DFT-r2SCAN run on InGaZnO₄ in the amorphous phase, O atom (bonded to 2 In and 1 Ga; 3.05 Å from the defect) at interstitial H (charge +1; as a hydroxyl; nearest metals Zn at 2.3 Å, Ga at 2.4 Å, Zn at 2.8 Å, In at 3.0 Å and Ga at 3.1 Å) (remark: not checked against measurements; a learned potential made the glass; the structure isn't a minimum in HSE06; includes a lasting rearrangement of the glass; without the cell's charged background, about 0.2 eV higher per unit of positive charge; with the core hole its sign may differ) finished: initial-state O 1s core-level shift (CLS) from the mean O binding energy in the defect-free film = -0.33 eV, initial-state chemical shift of the O 1s XPS binding energy from the same atom's defect-free value = 0.20 eV
DFT-r2SCAN run on amorphous oxide with a metal composition of In:Ga:Zn = 5:1:6, O atom (bonded to 4 Zn; 2.76 Å from the defect) at an O vacancy holding two H (charge +2; as one H on metal and a hydroxyl; the missing O was bonded to 1 In and 3 Zn; nearest metals Zn at 1.8 Å, In at 2.0 Å, Zn at 2.4 Å, Zn at 2.4 Å and In at 3.6 Å) (remark: not checked against measurements; a learned potential made the glass; includes a lasting rearrangement of the glass; without the cell's charged background, about 0.2 eV higher per unit of positive charge; with the core hole its sign may differ) finished: initial-state O 1s core-level shift (CLS) from the mean O binding energy in the defect-free film = 0.13 eV, initial-state chemical shift of the O 1s XPS binding energy from the same atom's defect-free value = -0.09 eV